EAM (force field) run on Ta2CuPdAl2 (space group C2/m) (remark: doubtful: it relaxed to a cell whose proportions differ from the given one's by over 8%) finished: lowest optical phonon at the zone centre (negative if imaginary) = -61.67 cm⁻¹
r²SCAN+D3(BJ) run on S4TeZr (space group P2/m, no. 10) finished: computed band gap = 1.18 eV
GGA-PBEsol run on CuIr (space group P4/nmm, no. 129) finished: density of states within about 0.2 eV of the Fermi level = 0.722 states/eV per atom, mean Fermi velocity = 3.320 10⁵ m/s, shear modulus (Hill average) = 115.8 GPa, Young's modulus (Hill average) = 300.2 GPa, elastic constant C11 = 437.9 GPa, elastic constant C12 = 167.6 GPa
GW (G0W0@HSE06) run on Sr2CaO3 (space group P-3m1), +0.5% biaxial strain in the (0001) plane finished: computed smallest direct gap = 5.954 eV
PET-MAD-S 1.6+D3(BJ) (machine-learned potential) run on MgAl2Se4 (space group R-3m) finished: formation energy = -1.14 eV/atom
r²SCAN run on Li2O3Sn (space group C2/c, no. 15) finished: mean distance from Li to its 5 nearest neighbours = 2.101 Å
DFT-LDA run on GeO4Ti (space group Cc, no. 9), (100) in-plane biaxial strain of -2% finished: computed band gap = 4.14 eV
PET-MAD-S 1.6 (machine-learned potential) run on AlCV2 MAX phase, uniaxial [1-100] strain of +3% finished: energy relative to the unstrained cell = 8.846 meV/atom, uniaxial stress, positive in tension = 7.780 GPa
MACE-MPA-0 (machine-learned potential) run on Al3Ga2Se8 (space group C2/m, no. 12) finished: lowest optical phonon at the zone centre (negative if imaginary) = 57.14 cm⁻¹
HSE run on BaLaAgS3 (space group Cmcm), -1.5% uniaxial strain along [001] finished: lattice constant a = 4.258 Å, lattice constant b = 13.86 Å, lattice constant c = 10.64 Å, density = 5.081 g/cm³, mean distance to the nearest neighbour = 2.697 Å, shortest distance from S to its first shell of neighbours = 2.521 Å
r²SCAN run on Pd3Rh2 (space group I4/mmm, no. 139), using the Rh2Ni3 cell parameters finished: lowest optical phonon at the zone centre (negative if imaginary) = 134.5 cm⁻¹
GGA-PBEsol run on K2NaAg3Sb2 (space group R-3m) finished: electron effective mass = 0.31 m_e
GGA-PBEsol run on AgCu2Ir2 (space group C2/m, no. 12) (remark: doubtful: it relaxed to a cell whose proportions differ from the given one's by over 8%) finished: density of states within about 0.2 eV of the Fermi level = 0.652 states/eV per atom, shear modulus (Hill average) = 95.37 GPa, Young's modulus (Hill average) = 249.7 GPa, elastic constant C11 = 421.1 GPa, elastic constant C12 = 154.8 GPa, elastic constant C13 = 123.0 GPa
PET-OMat-S (machine-learned potential) run on C4MoV3 (space group Pmm2, no. 25) (remark: without LO-TO splitting) finished: highest zone-center phonon = 667 cm-1
r²SCAN run on Ni2PtRu3 (space group P3m1, no. 156) finished: magnetic moment = 0.28 μB/atom
N12 run on C2GaMgV4 (space group P-6m2, no. 187) finished: density of states within about 0.2 eV of the Fermi level = 0.548 states/eV per atom
rVV10 run on SnSe (space group Fmm2), at 4 GPa finished: longest distance from Se to its first shell of neighbours = 2.972 Å, change in volume = -10.04 %
SevenNet-0 (machine-learned potential) run on Co4ScTi (space group F-43m, no. 216) finished: shear modulus (Hill average) = 43.28 GPa, Young's modulus (Hill average) = 119.2 GPa, elastic constant C11 = 200.1 GPa, elastic constant C12 = 143.5 GPa, elastic constant C44 = 57.54 GPa, Poisson's ratio (Hill average) = 0.378
vdW-DF-cx run on Al2PdPt (space group Fm-3m, no. 225) finished: formation energy = -0.91 eV/atom
r²SCAN run on N3OS2Sc6 (space group C2/m, no. 12) finished: volume = 13.3 Å³/atom
vdW-DF-cx run on CrO6Sr2W double perovskite (space group I4/m, no. 87) (remark: doubtful: it includes the strain energy of another functional's geometry) finished: formation energy = -2.84 eV/atom
GGA-PBEsol run on ILaN2Th (space group P2_1/m, no. 11) finished: computed smallest direct gap = 2.295 eV
r²SCAN run on Bi3GaIn2 (space group I-4m2, no. 119) finished: density = 7.052 g/cm³, mean distance to the nearest neighbour = 2.849 Å, lattice constant a = 4.681 Å, lattice constant c = 19.91 Å, mean distance from the Bi site to its 4 nearest neighbours = 2.870 Å
sX-LDA run on Si3GeTe4I4 (space group P1), -0.75% biaxial strain in the (010) plane finished: computed band gap = 1.00 eV